Computed values

We ran r2SCAN+rVV10 on polar orthorhombic (Pca21) ZrO2 with uncompensated vacancies on 1.56% of the O sites ((001) film at -2% biaxial strain, Zr32O63 cell) and found that its unit-cell volume per cation site is 32.95 Å^3, its mean displacement of the anions along the polar axis from the cubic fluorite positions is 0.313 Å and its mean of the two in-plane normal stresses (positive in tension) is -9.7 GPa.

We ran r2SCAN+rVV10//rev-vdW-DF2 on AlI adsorbed on Al/Rh-terminated RhAl(110) (remark: the same calculation in rev-vdW-DF2 missed its lab check) and found that its binding energy to the surface (negative if bound) is -3.62 eV and its formation energy relative to Al(s), HI(g) and H2(g) is -2.77 eV.